According to HSE06 hybrid DFT, Hg4SeS3 (space group P-43m) has a formation energy of -0.26 eV/atom. According to r2SCAN+rVV10, tetragonal LaAlN (space group P4/nmm, #129) has a formation energy of -1.11 eV/atom. At the DFT (PBEsol) level, Ni3GeN (space group Cmcm) shows a formation energy of -0.05 eV/atom. At the r2SCAN meta-GGA level, rhombohedral Pb3ZnTi4O12 (space group R3, #146) shows a formation energy of -2.50 eV/atom. At the r2SCAN meta-GGA level, tetragonal Sr3Ga2O6 (space group I4/mmm, #139) shows a formation energy of -2.65 eV/atom. At the r2SCAN meta-GGA level, tetragonal Ba2SnAs4 (space group I-42d, #122) shows a formation energy of -0.82 eV/atom. At the r2SCAN meta-GGA level, hexagonal CsTh4IrSi11 (space group P-6m2, #187) shows a formation energy of -0.44 eV/atom. At the r2SCAN+rVV10 level, triclinic VSb3O6(SO4)4 (space group P1, #1) shows a formation energy of -1.50 eV/atom. According to r2SCAN meta-GGA, tetragonal ZrTaN (space group P4/nmm, #129) (no spin) has a formation energy of -1.28 eV/atom. At the r2SCANh level, tetragonal CaAg2V4O12 (space group P4/nbm, #125) shows a formation energy of -2.34 eV/atom. At the r2SCAN meta-GGA level, cubic Mn3CoN (space group Pm-3m, #221) shows a formation energy of -0.29 eV/atom. At the r2SCAN meta-GGA level, Gd3Be4ScAl4O16 (space group Pm) shows a formation energy of -3.34 eV/atom.